First-principles data

* ordered Al0.8Ga0.2N (Immm, orthorhombic): revPBE0+SOC calculated minimum direct band gap 5.668 eV
* KMg4SbBi2 (P4/mmm, tetragonal): DFT-PBEsol (remark: doubtful) static dielectric constant ε_0 19.8
* TlPF4 (C2, monoclinic): WC CBM effective mass 1.32 m0
* CuGa3P2S2 (P-4m2): hybrid DFT (HSE06) ΔE_f -0.61 eV atom⁻¹